Simulation summary

Crystal  Space group  Method  DOS near EF (about ±0.2 eV) [states/eV per atom]  Free-carrier plasma energy averaged over all directions [eV]  ħω_p,ab [eV]  c-axis unscreened plasma energy [eV]  Direction-averaged ρλ [10⁻¹⁶ Ω m²]  (ρλ)_ab [10⁻¹⁶ Ω m²]
Au5Sn  R32  r2SCAN  0.243  6.586  6.895  5.920  12.39  11.21